Computed values

Crystal  Symmetry  Method  Density [g/cm³]
BaMnSi2O6  Pmn2_1  r2SCAN+U  3.75